Calculated properties

1. Mo6Ni6C [Fd-3m]: r²SCAN average Mo vibrational frequency ωav 172 cm⁻¹, average Ni vibrational frequency ωav 234 cm⁻¹, average C vibrational frequency ωav 549 cm⁻¹
2. Ti2InN [P63/mmc]: r²SCAN average Ti vibrational frequency ωav 260 cm⁻¹, average In vibrational frequency ωav 125 cm⁻¹, average N vibrational frequency ωav 519 cm⁻¹
3. V3Se4 [C2/m]: r²SCAN centroid of the phonon DOS 181 cm⁻¹, Debye temperature from the first moment of the phonon density of states 348 K, max. phononic bandgap width 0 cm⁻¹, zero-point vibrational energy 33.7 meV/atom, specific heat cv at 298 K 0.347 kJ/(kg K)
4. MgV4S8 [F-43m]: r²SCAN average Mg vibrational frequency ωav 287 cm⁻¹, average V vibrational frequency ωav 227 cm⁻¹, average S vibrational frequency ωav 260 cm⁻¹
5. YScO3 [R-3]: r²SCAN average Y vibrational frequency ωav 193 cm⁻¹, average Sc vibrational frequency ωav 283 cm⁻¹, average O vibrational frequency ωav 405 cm⁻¹
6. HoPdBi [F-43m]: r²SCAN average Ho vibrational frequency ωav 104 cm⁻¹, average Pd vibrational frequency ωav 118 cm⁻¹, average Bi vibrational frequency ωav 96 cm⁻¹
7. CaZn13 [Fm-3c]: r²SCAN average Ca vibrational frequency ωav 121 cm⁻¹, average Zn vibrational frequency ωav 143 cm⁻¹
8. ScCr6Ge6 [Amm2]: r²SCAN average Sc vibrational frequency ωav 173 cm⁻¹, average Cr vibrational frequency ωav 217 cm⁻¹, average Ge vibrational frequency ωav 162 cm⁻¹